Calculated properties

According to r²SCAN, AlSc2YN4 in C2/m (under biaxial strain of +2% in the (010) plane) has an effective mass of electrons of 0.34 m0.
According to r²SCAN, Si2GeSn in Pmm2 has a volume per atom of 24.0 Å3/atom.
According to PBEsol, Mg6Si2NF in Fm-3m (under biaxial strain of +1.6% in the (111) plane) has a strain energy per atom of 3.571 meV per atom and an avg. in-plane stress (+ = tension) of 2.245 GPa.
At the PBEsol level, TiVO3 in R3c shows a volume per atom of 10.0 Å3/atom.
According to PBEsol, NaAuO2 (sodium aurate) in C2/m has a volume per atom of 13.4 Å3/atom.
According to r²SCAN, In8IrLa2 in P4/mmm has a DOS within ~0.4 eV of EF of 0.380 states/eV per atom.
At the r²SCAN level, W3TiC2N2 in P3m1 shows a volume per atom of 10.2 Å3/atom.
According to OFR2, MoNb2Te6 in C2/m (under biaxial strain of +1% in the (100) plane) (remark: doubtful) has a DOS within ~0.2 eV of EF of 0.328 states/eV per atom.
According to LDA, As2S2Se in R-3m (+1.5% biaxial strain in the (0001) plane, other dimensions held) has a harmonic mean of the directional hole effective masses of 0.637 m0.
At the PET-MAD-S 1.6 (machine-learned potential) level, Sn2PbBeAs4 in I-4 shows a GH of 3.85 GPa, a Young's modulus E in the Hill approximation of 11.24 GPa, a C11 of 60.34 GPa, a C12 of 42.09 GPa, a C13 of 41.55 GPa and a C33 of 64.06 GPa.
At the PBEsol level, ScNi2 in Fd-3m (-1% uniaxial strain along [001]) shows a DOS within ~0.2 eV of EF of 0.718 states/eV per atom, a strain energy per atom of 0.570 meV per atom and a stress along the uniaxial loading direction (positive for tension) of -1.408 GPa.
According to r2SCAN+D3(BJ)+SOC, BiAs7Te12 in Pm (remark: doubtful: it includes the strain energy of another functional's geometry) has an E_form of 0.03 eV atom⁻¹.
At the PBEsol level, SnAu3 in Pmmn shows a volume per atom of 18.5 Å3/atom.
According to r2SCAN+D3(BJ), W2S3Se in Cm has a computed minimum direct band gap of 1.742 eV.
At the PBEsol level, Sn2MgAs2 in Cmc21 (+2% strain applied along the [100] axis) shows a computed VBM–CBM gap of 0.00 eV.
At the rev-vdW-DF2 level, SbInSeTe2 in R3m shows a volume per atom of 30.1 Å3/atom.